With rVV10, we obtain for a neutral vacancy on the Te sublattice (V_Te) in TeAsI (P21/m) (24-atom cell, μ_i = μ_i(pure element)) a formation energy of 1.3 eV.
With HSE12, we obtain for the (100) surface of CoAg3Cu2 (C2/m) (12.3 Å film) a net magnetic moment of 0.3 μB per atom.
With DFT (r2SCAN), we obtain for the (010) surface of ordered In0.25Ga0.75As0.25Sb0.75 (Cm) (8.3 Å thin film) a calculated band gap of 0.0 eV.
With HISS, we obtain for Bi substituting for Te in Sr2OTe (P4/nmm) (1 in 8) a calculated widest gap near the Fermi level of 1.327 eV, a calculated gap between filled and empty levels of 0.937 eV and a net spin moment of the cell of 1 μB.
Calculations on Cr2LaP2 (I4/mmm) with PET-OMat-S (machine-learned potential) yield a bulk modulus of 81 GPa.
With r2SCAN+D3(BJ)-ATM, we obtain for the (11-20) surface of Zn2In2O5 (R3m) (3.4 Å film) a calculated band gap of 1.4 eV. As measured, Zn2In2O5 (phase not stated) has a band gap of 2.9 eV (3.6e+20 carriers per cm³).
With DFT (r2SCAN), we obtain for a thin (100)-oriented layer of KCuO2 (potassium cuprate(III)) (~9 Å thick, outermost K replaced by Na) an electron affinity of 4.1 eV.
With hybrid DFT (HSE06), we obtain for BaPdSn (P213) (remark: doubtful: it includes the strain energy of another functional's geometry) a formation energy of -0.9 eV per atom.